formula  case  theory  remark  back-bond strength as mean ICOHP before modification, O–Zr bonds that stay intact at surface O bonding to 1 added H [eV]  final-state average ICOHP of the unbroken back bonds to Zr of surface O atoms having 1 added H neighbours [eV]
restructured bare (001) surface of monoclinic ZrO₂ following uptake of 0.9 HBr per nm²  cell area 1.07 nm²  r2SCAN+rVV10  from a provisional projection  -6.33  -3.85